{"formula": "rocksalt BaO", "sg": "Fm-3m", "observed": "smallest direct gap = 3.98 eV (NaCl type, single crystal, 2 K, direct gap at X point), band gap = 4.2 eV (single crystal), density = 5.992 g/cm³", "xc": "DFT-HSE06", "calculated smallest valence-to-conduction band separation at the same k-point [eV]": 3.30, "calculated SOC-corrected band gap [eV]": 3.26, "theoretical density [g/cc]": 6.02, "energy above the convex hull of competing phases [meV/atom]": -498}
{"formula": "chalcopyrite ZnSiAs2", "xc": "strained cells' levels (r2SCAN, without spin-orbit coupling)", "electron deformation potential [eV]": 2.6}
{"formula": "DyZr3Ir2", "sg": "Pmc21", "xc": "DFT-r2SCAN", "bulk modulus [GPa]": 124}
{"formula": "NaSn3Te4", "sg": "Cmmm", "case": "(201) surface", "xc": "r2SCAN+rVV10", "surface energy σ [J/m^2]": 0.32}